optB86b-vdW on r²SCAN geometries predicts that dissolved Zr in Al2 Pt1 in No. 225 (rich limits set by the pure elements or spontaneous vacancies, ignoring other compounds) (remark: the same calculation in r2SCAN missed its lab check) has an equilibrium activation energy Q for diffusion via Al vacancies in the Pt-rich limit, measured from its lowest-energy site of 1.77 eV and an Al-rich equilibrium activation enthalpy of diffusion via V_Al, with its most stable site as the zero of energy of 3.10 eV.